Within r2SCAN+U, cubic Cu6AmO8Cl (space group Fm-3m, #225) is found to have a magnetic moment of 0.25 μB per atom.